DFT results

SrBa2PbTe4 (P2/m); DFT (PBEsol); shear sound speed (polycrystalline) 1.815 km s⁻¹; ΘD (elastic) 178.5 K
CaIn2I4 (C2/m); DFT-LDA; shear sound speed (polycrystalline) 1.186 km s⁻¹; ΘD (elastic) 119.6 K
Ru2In3Pb intermetallic (Pmna, #53); MACE-MPA-0 (machine-learned potential); shear sound speed (polycrystalline) 2.092 km s⁻¹; ΘD (elastic) 246.9 K
dimanganese nitride (Mn2N) (P-31m, #162); DFT (PBEsol); shear sound speed (polycrystalline) 3.866 km s⁻¹; ΘD (elastic) 612.1 K
copper cadmium tin selenide (Cu2CdSnSe4) (Aem2, #39); PET-OMAD-S (machine-learned potential); shear sound speed (polycrystalline) 1.679 km s⁻¹; ΘD (elastic) 194.9 K
ordered Cs1.5K0.5AgAs (Pm, #6), on the lattice of Cs3KAg2P2; r2SCAN meta-GGA; shear sound speed (polycrystalline) 1.334 km s⁻¹; ΘD (elastic) 138.2 K
ordered AgIn0.5Ga0.5O2 (P312, #149); MACE-MPA-0 (machine-learned potential); shear sound speed (polycrystalline) 2.429 km s⁻¹; ΘD (elastic) 337.5 K
Ru3Pt intermetallic (Imm2, #44), on the lattice of Ru3Ni; DFT (PBEsol); shear sound speed (polycrystalline) 3.566 km s⁻¹; ΘD (elastic) 509.1 K
Ti2FeCo9 intermetallic (P4/mmm, #123); DFT (PBEsol); shear sound speed (polycrystalline) 3.429 km s⁻¹; ΘD (elastic) 505.7 K
YNa2SbO4 (P2/m, #10); DFT (PBEsol); shear sound speed (polycrystalline) 3.174 km s⁻¹; ΘD (elastic) 437.1 K
LiGaSnSe4 (Aem2); PET-OMAD-S (machine-learned potential); shear sound speed (polycrystalline) 1.758 km s⁻¹; ΘD (elastic) 197.5 K
Sc6ZnS2 (scandium zinc sulfide) (P-62c, #190); PET-OMat-S (machine-learned potential); shear sound speed (polycrystalline) 2.564 km s⁻¹; ΘD (elastic) 320.5 K
ScZnAlSn intermetallic (Pmmm, #47); HSE06 hybrid DFT; shear sound speed (polycrystalline) 2.729 km s⁻¹; ΘD (elastic) 339.6 K
aluminium arsenate (AlAsO4) (C2, #5); MACE-MPA-0 (machine-learned potential); shear sound speed (polycrystalline) 2.989 km s⁻¹; ΘD (elastic) 376.9 K
Co3CuAl4 (P3m1); rVV10; shear sound speed (polycrystalline) 2.696 km s⁻¹; ΘD (elastic) 381.7 K
Ni5PdIn2 intermetallic (I4/mmm, #139); r2SCAN meta-GGA; shear sound speed (polycrystalline) 2.704 km s⁻¹; ΘD (elastic) 380.3 K